r²SCAN run on CePt4P2 [Pnma] finished: Pt–P nearest-neighbor distance = 2.33 Å, Ce–P nearest-neighbor distance = 3.03 Å
r²SCAN run on Ca5Pd4Au [P4/mmm] finished: Ca–Pd nearest-neighbor distance = 3.03 Å, Ca–Au nearest-neighbor distance = 3.12 Å
r²SCAN run on Sc6Ru7Ga16 [Fm-3m] finished: Ru–Ga nearest-neighbor distance = 2.53 Å, Sc–Ga nearest-neighbor distance = 2.83 Å
r²SCAN run on La4Ir4Ge3 [C2/c] finished: Ir–Ge nearest-neighbor distance = 2.48 Å, La–Ir nearest-neighbor distance = 2.88 Å
r²SCAN run on Pd3Se [Cmcm] finished: Pd–Se nearest-neighbor distance = 2.51 Å
r²SCAN run on Sr2Pt2O7 [Fd-3m] finished: Pt–O nearest-neighbor distance = 2.01 Å, Sr–O nearest-neighbor distance = 2.27 Å
r²SCAN run on NaEuGdH6 [P3] finished: Gd–H nearest-neighbor distance = 2.25 Å, Na–H nearest-neighbor distance = 2.31 Å, Eu–H nearest-neighbor distance = 2.39 Å
r²SCAN+rVV10 run on CsTl3U2Te6 [C2/m] finished: U–Te nearest-neighbor distance = 2.89 Å, Tl–Te nearest-neighbor distance = 3.20 Å, Cs–Te nearest-neighbor distance = 3.62 Å
r²SCAN run on Zr6NbAu5 [Cmmm] finished: Zr–Au nearest-neighbor distance = 2.83 Å, Zr–Nb nearest-neighbor distance = 2.94 Å
r²SCAN run on CuPaSe3 [Cmcm] finished: Cu–Se nearest-neighbor distance = 2.38 Å, Pa–Se nearest-neighbor distance = 2.82 Å
r²SCAN run on WN [Pnma] finished: W–N nearest-neighbor distance = 2.18 Å
r²SCAN run on Ta2TeO8 [C2/m] finished: Ta–O nearest-neighbor distance = 1.85 Å, Te–O nearest-neighbor distance = 1.89 Å
r²SCAN+rVV10 run on Y8SiBi5 [I-4] finished: Y–Si nearest-neighbor distance = 2.91 Å, Y–Bi nearest-neighbor distance = 3.09 Å
r²SCAN+rVV10 run on Pd(NH3)2(NO2)2 [P-1] finished: N–H nearest-neighbor distance = 1.02 Å, O–N nearest-neighbor distance = 1.23 Å, Pd–N nearest-neighbor distance = 2.01 Å
r²SCAN run on La2YRh4Sb3 [P-4m2] finished: Rh–Sb nearest-neighbor distance = 2.57 Å, Y–Rh nearest-neighbor distance = 2.75 Å, La–Sb nearest-neighbor distance = 3.36 Å
r²SCAN run on CsFeHfS3 [P-1] finished: Fe–S nearest-neighbor distance = 2.32 Å, Hf–S nearest-neighbor distance = 2.54 Å, Cs–S nearest-neighbor distance = 3.44 Å
r²SCAN run on Y2ScAg [Imm2] finished: Sc–Ag nearest-neighbor distance = 2.85 Å, Y–Ag nearest-neighbor distance = 3.11 Å
r²SCAN+rVV10 run on Rb3NaSc2Cl9 [P-3m1] finished: Sc–Cl nearest-neighbor distance = 2.48 Å, Na–Cl nearest-neighbor distance = 2.66 Å, Rb–Cl nearest-neighbor distance = 3.57 Å
r²SCAN run on Mn5Rh6As [Immm] finished: Rh–As nearest-neighbor distance = 2.57 Å, Mn–Rh nearest-neighbor distance = 2.61 Å
r²SCAN run on ordered Mg2In0.5Ga0.5 [P4/mmm] finished: Mg–Ga nearest-neighbor distance = 2.79 Å, Mg–In nearest-neighbor distance = 2.95 Å
r²SCAN run on CaY2S4 [Pnma] finished: Y–S nearest-neighbor distance = 2.65 Å, Ca–S nearest-neighbor distance = 2.98 Å
r²SCAN+rVV10 run on LiInThTe3 [Cmcm] finished: Li–Te nearest-neighbor distance = 2.74 Å, Th–Te nearest-neighbor distance = 3.13 Å, In–Te nearest-neighbor distance = 3.39 Å
r²SCAN run on LaCuZnAl2 [Imm2] finished: Cu–Al nearest-neighbor distance = 2.44 Å, Cu–Zn nearest-neighbor distance = 2.52 Å, La–Al nearest-neighbor distance = 3.24 Å
r²SCAN run on Li2PaUO6 [R-3] finished: Li–O nearest-neighbor distance = 1.94 Å, U–O nearest-neighbor distance = 2.16 Å, Pa–O nearest-neighbor distance = 2.19 Å